First-principles data

At the r2SCAN+rVV10 level, calcium and zirconium co-doped AlN, hexagonal BN-like polymorph with planarity enforced, 4.17% and 4.17% of cation sites respectively (zero pressure, one Al44Ca2Zr2N48 SQS) (remark: not checked against measurements) shows an energy relative to the wurtzite phase of 198.7 meV per formula unit. According to HSE06 on r2SCAN+rVV10 geometries, sphalerite-structure GaN:(Mg,Nb) with 25 at.% Mg and 12.5 at.% Nb relative to all cations (zero pressure, one Ga30Mg12Nb6N48 SQS) (remark: not checked against measurements) has an energy relative to the wurtzite phase of 64.8 meV per formula unit. According to HSE06 on r2SCAN+rVV10 geometries, GaN, layered hexagonal, buckling suppressed by constraint, Y dopant on 41.7% of cation sites (zero pressure, one Ga28Y20N48 SQS) (remark: not checked against measurements) has an energy relative to the wurtzite phase of 181.3 meV per formula unit. According to HSE06 on r2SCAN+rVV10 geometries, sphalerite-type Al0.75Sc0.25N with B occupying 12.5% of the cation sublattice (zero pressure, one Al30Sc12B6N48 SQS) (remark: not checked against measurements) has an energy relative to the wurtzite phase of 86.1 meV per formula unit. According to HSE06 on r2SCAN+rVV10 geometries, zinc blende AlN with Sc on 41.7% of the cation sites (stress-free, one quasi-random Al28Sc20N48 cell) (remark: not checked against measurements) has an energy relative to the wurtzite phase of 46.5 meV per formula unit. According to r2SCAN+rVV10, zinc blende Al0.83Sc0.17N with La on 8.33% of the cation sites (stress-free, one quasi-random Al36Sc8La4N48 cell) (remark: not checked against measurements) has an energy relative to the wurtzite phase of 68.2 meV per formula unit. At the r2SCAN+rVV10 level, zinc and silicon co-doped AlN, hexagonal BN-like polymorph with planarity enforced, 12.5% and 12.5% of cation sites respectively (zero pressure, one Al36Zn6Si6N48 SQS) (remark: not checked against measurements) shows an energy relative to the wurtzite phase of 288.2 meV per formula unit. According to r²SCAN, zinc blende AlN with Y on 8.33% of the cation sites (stress-free, one quasi-random Al44Y4N48 cell) (remark: not checked against measurements) has an energy relative to the wurtzite phase of 61.1 meV per formula unit. At the HSE06 on r2SCAN+rVV10 geometries level, sphalerite-type AlN with La occupying 25% of the cation sublattice (zero pressure, one Al36La12N48 SQS) (remark: not checked against measurements) shows an energy relative to the wurtzite phase of -58.7 meV per formula unit. At the r²SCAN level, Zr-substituted AlN in the zinc blende structure, 18.8% of cation sites, charge-balanced by empty cation sites (6.25% of cation sites) (zero pressure, one Al36Zr9N48 SQS) (remark: not checked against measurements) shows an energy relative to the wurtzite phase of 108.2 meV per formula unit. At the GGA-PBEsol level, layered hexagonal (held flat) AlN with Ca on 4.17% of the cation sites and Ta on 2.08% of the cation sites (stress-free, one quasi-random Al45Ca2TaN48 cell) (remark: not checked against measurements) shows an energy relative to the wurtzite phase of 162.9 meV per formula unit. At the r2SCAN+rVV10 level, AlN, layered hexagonal, buckling suppressed by constraint, Ga dopant on 8.33% of cation sites (zero pressure, one Al44Ga4N48 SQS) (remark: not checked against measurements) shows an energy relative to the wurtzite phase of 254.2 meV per formula unit. According to LDA, sphalerite-structure GaN:(Ca,Zr) with 12.5 at.% Ca and 12.5 at.% Zr relative to all cations (zero pressure, one Ga36Ca6Zr6N48 SQS) (remark: not checked against measurements; sensitive to the k-mesh or electronic state) has an energy relative to the wurtzite phase of 35.8 meV per formula unit. According to GGA-PBEsol, sphalerite-structure GaN:(Zn,Zr) with 8.33 at.% Zn and 8.33 at.% Zr relative to all cations (zero pressure, one Ga40Zn4Zr4N48 SQS) (remark: not checked against measurements) has an energy relative to the wurtzite phase of 7.3 meV per formula unit. According to GGA-PBEsol, Zn/Si co-doped rocksalt GaN with 25% Zn and 25% Si on the cation sites (zero pressure, one Ga24Zn12Si12N48 SQS) (remark: the same calculation in r2SCAN+rVV10 missed its lab check) has an energy relative to the wurtzite phase of 735.1 meV per formula unit. According to r2SCAN+rVV10, sphalerite-type GaN with Sc occupying 41.7% of the cation sublattice (zero pressure, one Ga28Sc20N48 SQS) (remark: not checked against measurements) has an energy relative to the wurtzite phase of 96.3 meV per formula unit.